Crystal  Symmetry  Method  Absorption of a small sphere in water (400 to 700 nm) [μm²/μm³]  Absorption of a small sphere in water (700 to 1350 nm) [μm²/μm³]
ordered Ta0.5Nb0.5  Pm-3m, #221  r2SCAN  16  4.3
Hf3Fe2Zn3  P-62m  r2SCAN  15  4.2
AgCa  Cmcm, #63  r2SCAN  42  5.8
ZnScY2N  P4/mmm, #123  r2SCAN  17  5.1
beta-gold monoselenide  C2/m, #12  r2SCAN  8.0  2.6
In3ZnPd4Sr2  P-4m2, #115  r2SCAN  35  4.3
CuYPO  P4/nmm, #129  r2SCAN  7.9  19
YZrRhCu  F-43m  r2SCAN  21  7.3